| crystal | space group | system | theory | remark | Seebeck coefficient at 600 K (doping 1e+18 per cm³) [μV/K] | Seebeck coefficient at 600 K (doping 1e+19 per cm³) [μV/K] | Seebeck coefficient at 600 K (doping 1e+20 per cm³) [μV/K] | Seebeck coefficient at 600 K (doping 1e+21 per cm³) [μV/K] |
|---|---|---|---|---|---|---|---|---|
| PbSnS3 | Pnma | holes | r2SCAN+SOC | The undoped crystal's own electrons and holes change the coefficient by 10 μV/K or more up to 10¹⁸ per cm³ at 900 K, and the second set's often at heavier doping and lower temperature too. Those values hang on the gap, and on giving electrons and holes the same relaxation time. r2SCAN usually makes a gap too narrow. HSE06 gives these bands a gap of 1.56 eV | 606 | 408 | 214 | 46 |
| H5MgRb3 | I4/mcm, No. 140 | p-type transport | r2SCAN+SOC | - | 624 | 427 | 235 | 80 |